Simulation summary

Formula, Space group, System, Theory, Remark, Result, experiment
Th2Ni17, P63/mmc, "neutral thorium-site vacancy (20-fold site), 38-atom cell, Th-rich", DFT-PBEsol, -, formation enthalpy 6.28 eV, -
ordered In0.75Al0.25N, Pm, -, DFT-PBE, -, V/N 14.6 Å³ per atom, -
rutile-type silica(0 0 1), -, 5.3 Å film, DFT-r2SCAN, -, IP 8.25 eV, SiO2 (amorphous): ionisation energy = 9.4 eV
In2GaP2As, Imm2, "(010) surface, 12.2 Å film", DFT-PBE, doubtful: it includes the strain energy of another functional's geometry, specific surface energy 0.62 J m⁻², -
tin dioxide, -, "slab cut parallel to the (001) plane, about 8 Å thick, with Nb for the outermost Sn", DFT-PBEsol, -, average nearest-neighbor distance ⟨dNN⟩ 1.962 Å; thickness excluding van der Waals radii 6.600 Å; substituent–host nearest-neighbor distance in the film 1.883 Å, -
Sc2YInAl2N6, P1, "C substituting for N (site 2 of 6), 5.56% C", DFT-PBE, -, lattice constant a 5.165 Å; cell length b 6.058 Å; unit-cell edge length c 6.102 Å; ⟨d⟩ from the doped site to its 4 NNs 2.160 Å; relative change in volume per atom 0.498 %, -
CaMg9Fe2, P6/mmm, -, DFT-PBEsol, -, E_f 0.17 eV atom⁻¹, -
ordered W0.75Mo0.25Si2(0 1 0), Cmmm, 3.9 Å film, DFT-r2SCAN, -, work function 4.58 eV, -